{"compound": "monoclinic ordered Hg₀.₅Zn₀.₅Se", "space_group": "Cm", "system": "under uniaxial strain of -1.5% in the [112̄0] direction", "method": "DFT-HSE06", "distance from Se to its farthest first-shell neighbor [Å]": 2.644, "mean ε_trans [%]": 0.476}
{"compound": "PdGeS2Se", "space_group": "C2/m", "system": "+1.5% biaxial strain in the (010) plane", "method": "r2SCAN+rVV10", "distance from Se to its farthest first-shell neighbor [Å]": 2.441, "lattice strain perpendicular to the (010) planes [%]": -0.305}
{"compound": "Se", "space_group": "C2/c", "system": "+1% biaxial strain in the (001) plane", "method": "r2SCAN+D3(BJ)", "distance from Se to its farthest first-shell neighbor [Å]": 2.367, "lattice strain perpendicular to the (001) planes [%]": -0.740}
{"compound": "orthorhombic TaSe₅", "space_group": "Cmcm", "system": "at 4.5 GPa", "method": "r2SCAN+D3(BJ)", "distance from Se to its farthest first-shell neighbor [Å]": 2.718, "relative change in volume ΔV/V0 [%]": -13.48}